K3Ag3Bi2 (space group P-6m2, No. 187)
functional: PET-OMat-S (machine-learned potential)
remark: without LO-TO splitting
highest-frequency Γ mode without LO–TO splitting: 193 1/cm